According to r2SCAN meta-GGA, cubic PdSrTe in F-43m (using the CaPdTe cell parameters) has a nearest-neighbor distance averaged over all atoms of 2.881 Å and an average nearest-neighbor distance at the 4-coordinate Sr site of 2.881 Å.
At the r2SCAN meta-GGA level, tetragonal AuSn2Zr in P4/mmm (using the ZrAuGe2 cell parameters) shows a nearest-neighbor distance averaged over all atoms of 2.882 Å and an average nearest-neighbor distance at the 12-coordinate Sn site of 2.944 Å.
At the HSE06 hybrid DFT level, hexagonal O4Sn3Sr in P-62c (using the BaSn3O4 cell parameters) shows a nearest-neighbor distance averaged over all atoms of 2.173 Å and an average nearest-neighbor distance at the 8-coordinate Sr site of 2.872 Å.
According to r2SCAN meta-GGA, tetragonal BeMg3Se4 in I-42m (using the BeMg3S4 cell parameters) has a nearest-neighbor distance averaged over all atoms of 2.263 Å and an average distance from the Se site to its first coordination shell of 2.154 Å.
At the r2SCAN meta-GGA level, rhombohedral BaPt3 in R-3m (uniaxially strained by -4.5% along [11-20], zero transverse strain) shows a nearest-neighbor distance averaged over all atoms of 2.697 Å, a shortest bond length from Pt to its first coordination sphere of 2.579 Å and a maximum distance from Pt to its first-shell neighbors of 3.053 Å.
At the DFT (PBEsol) level, Mo2TaVC2 in Cm (on the lattice of Ti2TaVC2) shows a nearest-neighbor distance averaged over all atoms of 2.082 Å and an average nearest-neighbor distance at the 3-coordinate Mo site of 2.105 Å.
According to r2SCAN meta-GGA, L12 HfIr3 (strained +2.25% in shear between [001] and [110]) has a nearest-neighbor distance averaged over all atoms of 2.765 Å, a shortest bond length from Hf to its first coordination sphere of 2.765 Å and a maximum distance from Hf to its first-shell neighbors of 2.810 Å.
At the r2SCAN meta-GGA level, trigonal C3Si2Ta in P3m1 (using the TiSi2C3 cell parameters) shows a nearest-neighbor distance averaged over all atoms of 1.906 Å and an average nearest-neighbor distance at the 4-coordinate Ta site of 2.049 Å.